Calculated properties

Task: estimate the scalar-relativistic r²SCAN result for an isolated pair of neutral Ru and Bi atoms (lowest electronic state found, the interaction energy over the bare nuclei's repulsion) (remark: not checked against measurements).
Answer: screening function of the repulsive pair potential at 0.4 Å 0.0623, screening function of the repulsive pair potential at 0.45 Å 0.0490, screening function of the repulsive pair potential at 0.5 Å 0.0392, screening function of the repulsive pair potential at 0.6 Å 0.0263, screening function of the repulsive pair potential at 0.7 Å 0.0178 and screening function of the repulsive pair potential at 0.8 Å 0.0121

Task: estimate the scalar-relativistic r²SCAN result for an isolated H⁰–Y⁰ atom pair (lowest electronic state found, the interaction energy over the bare nuclei's repulsion) (remark: not checked against measurements).
Answer: screening function of the repulsive pair potential at 0.05 Å 0.667, screening function of the repulsive pair potential at 0.07 Å 0.585, screening function of the repulsive pair potential at 0.1 Å 0.491, screening function of the repulsive pair potential at 0.125 Å 0.427, screening function of the repulsive pair potential at 0.15 Å 0.373 and screening function of the repulsive pair potential at 0.2 Å 0.288

Q: What does scalar-relativistic r²SCAN give for an isolated Mg⁰–Pd⁰ atom pair (lowest electronic state found, the interaction energy over the bare nuclei's repulsion) (remark: not checked against measurements)?
A: The screening function of the repulsive pair potential at 0.5 Å is 0.0669, the screening function of the repulsive pair potential at 0.6 Å is 0.0455, the screening function of the repulsive pair potential at 0.7 Å is 0.0319, the screening function of the repulsive pair potential at 0.8 Å is 0.0229, the screening function of the repulsive pair potential at 0.9 Å is 0.0165 and the screening function of the repulsive pair potential at 1 Å is 0.0117.

Task: estimate the scalar-relativistic r²SCAN result for an isolated pair of neutral Ba and W atoms (lowest electronic state found, the interaction energy over the bare nuclei's repulsion) (remark: not checked against measurements).
Answer: screening function of the repulsive pair potential at 0.4 Å 0.0582, screening function of the repulsive pair potential at 0.45 Å 0.0453, screening function of the repulsive pair potential at 0.5 Å 0.0361, screening function of the repulsive pair potential at 0.6 Å 0.0238, screening function of the repulsive pair potential at 0.7 Å 0.0160 and screening function of the repulsive pair potential at 0.8 Å 0.0108

Q: What does scalar-relativistic r²SCAN give for an isolated pair of neutral Cl and Ga atoms (lowest electronic state found, the interaction energy over the bare nuclei's repulsion) (remark: not checked against measurements)?
A: The screening function of the repulsive pair potential at 1.1 Å is 0.00726, the screening function of the repulsive pair potential at 1.2 Å is 0.00498, the screening function of the repulsive pair potential at 1.3 Å is 0.00322, the screening function of the repulsive pair potential at 1.4 Å is 0.00189, the screening function of the repulsive pair potential at 1.5 Å is 0.000896 and the screening function of the repulsive pair potential at 1.6 Å is 0.000166.

Q: What does scalar-relativistic r²SCAN give for an isolated pair of neutral Sr and Tl atoms (lowest electronic state found, the interaction energy over the bare nuclei's repulsion) (remark: not checked against measurements; lacks spin-orbit coupling, which matters here)?
A: The screening function of the repulsive pair potential at 3 Å is -3.46e-05.

Task: estimate the scalar-relativistic r²SCAN result for an isolated pair of neutral La and Os atoms (lowest electronic state found, the interaction energy over the bare nuclei's repulsion) (remark: not checked against measurements; r2SCAN's free La atom has a configuration that isn't the lowest in CCSD(T); lacks spin-orbit coupling, which matters here).
Answer: screening function of the repulsive pair potential at 1.8 Å -4.78e-05 and screening function of the repulsive pair potential at 2 Å -0.000158

Q: What does scalar-relativistic r²SCAN give for an isolated pair of neutral Tl and Bi atoms (lowest electronic state found, the interaction energy over the bare nuclei's repulsion) (remark: not checked against measurements)?
A: The screening function of the repulsive pair potential at 0.45 Å is 0.0400, the screening function of the repulsive pair potential at 0.5 Å is 0.0312, the screening function of the repulsive pair potential at 0.6 Å is 0.0201, the screening function of the repulsive pair potential at 0.7 Å is 0.0136, the screening function of the repulsive pair potential at 0.8 Å is 0.00931 and the screening function of the repulsive pair potential at 0.9 Å is 0.00650.